{"formula": "interstitially incorporated H close to where an amorphous HfO₂ film meets a single layer of WS₂", "case": "0.4 Å from interface 1 on the monolayer WS₂ side, q = +1: bonded to 1 O, q = -1: bonded to 1 Hf", "xc": "HSE06+D3(BJ)", "remark": "one site in one model; a metastable level; its depth differs with its charge; this method missed its lab check; includes rebonding", "vertical level for charge 0 → -1 above the VBM of monolayer WS₂ [eV]": 1.72, "reorganization energy in the final charge state, q = 0 → -1 [eV]": 1.18, "mass-weighted displacement ΔQ between charge states 0 and -1 [amu^½ Å]": 10.4}